- tetragonal Mg2NF (space group I41/amd, no. 141), (110) facet, 4.4 Å thick film: HSE06 computed min. direct gap 1.093 eV
- HgZn2SSe2 (space group I-4m2): GLLB-SC computed min. direct gap 1.107 eV
- rhombohedral RbLaSe2 (space group R-3m, no. 166), (11-20) facet, 4.4 Å thick film: HSEsol computed min. direct gap 3.504 eV
- rhombohedral ordered Mg0.2Cd0.2Zn0.6Te (space group R3m, no. 160), (11-20) facet, 6.6 Å thick film: HSE06 computed min. direct gap 2.661 eV
- tetragonal BeCN2 (space group I-42d, no. 122), (110) facet, 5.4 Å thick film: r2SCAN computed min. direct gap 5.345 eV
- monoclinic Hg2ZnSeTe2 (space group Cm, no. 8), (010) facet, 6.6 Å thick film: PBEsol+D3 computed min. direct gap 1.359 eV
- orthorhombic Mg3SSe2 (space group Immm, no. 71), (100) facet, 5.7 Å thick film: HSE06 computed min. direct gap 1.217 eV
- tetragonal Si7C (space group I-42m, no. 121), (100) facet, 10.3 Å thick film: HISS computed min. direct gap 0.733 eV
- orthorhombic HfSiC2 (space group Pmc21, no. 26), (010) facet, 12.4 Å thick film: HSE06 computed min. direct gap 1.046 eV
- LaHS2 (space group P21/m), (110) surface, 10.1 Å film: HSEsol computed min. direct gap 3.423 eV
- monoclinic MgCdZnTe3 (space group Cm, no. 8): HSE06 computed min. direct gap 2.206 eV
- monoclinic AgGaSTe (space group Cc, no. 9), (010) facet, 4.2 Å thick film: HSE06 computed min. direct gap 3.067 eV
- tetragonal AgHg2BSe4 (space group I-4, no. 82), (100) facet, 8.6 Å thick film: PBEsol computed min. direct gap 0.865 eV
- monoclinic strontium disulfide (space group C2/c, no. 15), (010) facet, 9.0 Å thick film: r2SCAN+rVV10 computed min. direct gap 1.788 eV
- monoclinic ordered GaTe0.25Se0.25S0.5 (space group Pm, no. 6), ultrathin sheet, 2L: HISS computed min. direct gap 2.362 eV
- tetragonal aluminium monoxycarbide (space group I-42d, no. 122), (110) facet, 7.8 Å thick film: HSEsol computed min. direct gap 2.144 eV
- monoclinic ordered Si0.5Ge0.5 (space group C2, no. 5), (100) facet, d_slab = 12.3 Å, hydrogen termination: r2SCAN computed min. direct gap 1.685 eV
- CsHg2InSe4 (space group I222), (001) surface, 13.8 Å film: HSE06 computed min. direct gap 2.642 eV
- monoclinic Zr2TiS6 (space group C2/m, no. 12): HISS computed min. direct gap 1.876 eV
- hexagonal ZnWN2 (space group P63/mmc, no. 194), (11-20) facet, 7.2 Å thick film: HSE06 computed min. direct gap 0.883 eV
- rhombohedral ordered Hf0.25Zr0.75S2 (space group R-3m, no. 166), ultrathin sheet, 3L: rVV10 computed min. direct gap 1.021 eV
- orthorhombic ordered Ga0.4Al0.6As0.8Sb0.2 (space group Imm2, no. 44), (010) facet, 4.1 Å thick film: PBEsol computed min. direct gap 1.131 eV
- orthorhombic dicesium selenide (space group Fdd2, no. 43), (010) facet, 14.4 Å thick film: HISS computed min. direct gap 2.789 eV
- monoclinic TlHfS2F (space group P21/m, no. 11): HISS+SOC computed min. direct gap 2.577 eV
- rhombohedral ordered Cd0.8Zn0.2Se (space group R3m, no. 160), (11-20) facet, 6.3 Å thick film: optPBE-vdW computed min. direct gap 1.434 eV
- orthorhombic ordered Cd0.6Hg0.4S0.8Te0.2 (space group Imm2, no. 44): HSE06 computed min. direct gap 0.714 eV
- monoclinic Rb2SrSn2Se4 (space group C2/m, no. 12), (010) facet, 8.4 Å thick film: rMS-RPBEl computed min. direct gap 1.452 eV
- Na2AgAuTe2 (space group P-6m2), (11-20) surface, 4.7 Å film: HSE06 computed min. direct gap 2.310 eV
- tetragonal ordered SrSe0.8Te0.2 (space group I4/m, no. 87): r2SCAN computed min. direct gap 2.849 eV
- monoclinic TiSn4S9Se (space group Cm, no. 8), ultrathin sheet, layer number N = 1: r2SCAN+D3(BJ) computed min. direct gap 0.947 eV
- orthorhombic antimony oxysulfide (space group Cmc21, no. 36): HSE06 computed min. direct gap 1.044 eV, hole conductivity effective mass (directional harmonic mean) 0.492 m_0
- tetragonal Zr2N2O (space group I4/mmm, no. 139), (100) facet, 10.0 Å thick film: HSE06 computed min. direct gap 3.565 eV